Calculated properties

[rev-vdW-DF2] CH adsorbed on Si-terminated Mo3Si(110): net Bader charge on the adsorbate = -1.19 e, work function change on adsorption (one adsorbate per 1.35 nm²) = -0.04 eV, highest harmonic wavenumber of the adsorbate = 3043 cm-1
[rev-vdW-DF2//r2SCAN+rVV10] amorphous Al2O3 with 7.2 OH per nm², ethanol adsorbed, 1.11 nm² cell (remark: not checked against measurements; one patch of a glass that a learned potential made; the slab has a lower form): molecular adsorption energy (negative if bound) = -1.04 eV